Compound, Space group, Functional, Volume [Å³/atom]
monoclinic C40H26Br2, C2, r²SCAN+rVV10, 10.5
triclinic Cu3Ag, P-1, r2SCAN, 13.0
orthorhombic TaNiAl, Amm2, r2SCAN, 13.9
SrCa2PdPt6B2, R-3m, r2SCAN, 16.8
monoclinic Cs2PbUS4, P2/m, r²SCAN+rVV10, 30.7
Mn2GaSe4, Fd-3m, r2SCAN, 22.2
rhombohedral SrGa2SnO6, R-3, r2SCAN, 13.9
triclinic La2CuRhO6, P-1, r²SCAN+U, 12.3
CeP2S6, P42/m, r²SCAN+rVV10, 25.4
TeBr4, C2/c, r²SCAN+rVV10, 33.4
tetragonal RhRuTaO6, P4_2nm, r2SCAN, 11.0
cubic CuRh2Te4, Fd-3m, r2SCAN, 23.9
Cu4Au, Immm, r2SCAN, 12.8
tetragonal Cs2ThI5Cl, I4mm, r²SCAN+rVV10, 45.5
tetragonal VPd4Zn, P4/mmm, r2SCAN, 14.4
V2PtSi2, P4/mbm, r2SCAN, 14.1